Zn2Pb3Te5 (I-4m2) was studied in DFT (LDA), where its formation energy from the elements equals -0.1 eV atom⁻¹.
InGa6As7 (R3m) was studied in DFT-PBEsol, where its formation energy from the elements equals -0.3 eV atom⁻¹.
GaIn6P2As5 (R3m) was studied in r2SCAN+SOC (remark: doubtful: it includes the strain energy of another functional's geometry), where its formation energy from the elements equals -0.4 eV atom⁻¹.
Within DFT-r2SCAN, TiTa2Mn3 (P4/mmm) is found to have a formation energy from the elements of -0.1 eV atom⁻¹.